{"compound": "AlN (aluminium nitride)", "space_group": "P6₃mc", "system": "brittle cleavage on a (10-10) plane containing an interstitial nickel layer, B4 structure, planar density of nickel atoms 1.62/nm², equivalent to 1 in 4 primitive cells of the plane, zero net cell charge, atomic layers 1.79 Å apart at the cleavage plane, each half ending in Al and N", "method": "PBEsol on rescaled r2SCAN geometries", "remark": "not checked against measurements; may be of another magnetic state", "change in unrelaxed cleavage energy per Ni atom with respect to the pristine crystal [eV]": -1.36, "peak cohesive stress in unrelaxed cleavage, approximated by the stress at r2SCAN's peak-stress opening [GPa]": 37.1, "relative change in maximum cleavage stress with respect to the pristine crystal, estimated at the separation where the r²SCAN traction peaks [%]": -11.8}
{"compound": "MoSi2", "space_group": "I4/mmm", "system": "cleavage through a sheet of Ni on Mo sites in the (001) plane, C11b structure, 2.44 Ni per nm² or 1 per 4 primitive cells of the plane, neutral cell, cut between atomic planes 1.33 Å apart, with Si outermost on both sides", "method": "PBEsol on rescaled r2SCAN geometries", "remark": "not checked against measurements", "change in unrelaxed cleavage energy per Ni atom with respect to the pristine crystal [eV]": -1.61, "peak cohesive stress in unrelaxed cleavage, approximated by the stress at r2SCAN's peak-stress opening [GPa]": 32.2, "relative change in maximum cleavage stress with respect to the pristine crystal, estimated at the separation where the r²SCAN traction peaks [%]": -10.3}